DFT results

When the (100) facet of CdIn2S4 (space group Fd-3m, cubic) is calculated with r²SCAN+rVV10, the surface energy is 0.68 J/m2.